Computed values

When rhombohedral ordered Cd0.8Zn0.2O (R-3m) (carriers: electrons, per-atom: 0.1) is calculated with DFT-r2SCAN, the r2SCAN superconducting transition temperature at a doping of 0.1 electrons per atom is 0.5 K, the Tc (anisotropic, r2SCAN, 0.1 e⁻/atom doping) is 0.5 K, the EPC constant λ at an n-type doping level of 0.1 electrons/atom (r2SCAN) is 0.35 and the r2SCAN logarithmically averaged phonon energy ħω_log with 0.1 added electrons per atom is 30.4 meV.